Simulation summary

Crystal  Space group  System  Functional  Conduction band minimum below the vacuum level [eV]
(11-20) TaSiC$_2$ surface  R3m, No. 160  d$_{slab}$ = 6.4 Å  DFT (PBE)  3.83
FeS$_2$ (iron(II) disulfide)  -  (001) thin film, roughly 8 angstroms thick  r2SCAN meta-GGA  4.24